First-principles data

(10-15)[1-210] symmetric tilt GB in hcp Re
functional: r2SCAN
remark: may depend on the cell's size
minimum Re-Re distance: 2.49 Å